DFT results

Formula  Space group  Case  Theory  Remark  Smallest-magnitude principal value of the ⁴³Ca hyperfine tensor [MHz]  Intermediate-magnitude principal value of the ⁴³Ca hyperfine tensor [MHz]  Principal ⁴³Ca hyperfine coupling largest in magnitude [MHz]
beta-Ga₂O₃  C2/m  O vacancy neighboring a Ca atom occupying a Ga lattice site, charge +3, spin 1, on the Ga site with 4 O at a mean 1.84 Å and the O site with 3 Ga at a mean 1.91 Å, about C1 symmetry, nucleus: Ca with 5 O at 2.09 to 2.50 Å, part of the defect, 2.37 Å from the atom with the most spin  HSE06  the isotropic part lacks core polarization  2.72  2.84  2.97